Task: estimate the SCAN result for a sheet of GeCrTe₃.
Answer: ionisation energy 4.87 eV

Q: What does DFT (PBEsol) give for ordered Al₀.₅Ga₀.₅N (112̄0) (space group #156) (9.4 Å thin film)?
A: The electron affinity is 3.54 eV.

Task: estimate the DFT (PBEsol) result for V2HfTa2C5 (space group Immm).
Answer: mean atomic volume 10.4 Å^3/atom

Q: What does DFT-LDA give for a tungsten-for-niobium substitution (W_Nb) in ordered Ta₀.₇₅Nb₀.₂₅C (space group #221) (1 of 4 replaced) (remark: doubtful: it includes the strain energy of another functional's geometry)?
A: The ΔE_sub is 1.51 eV.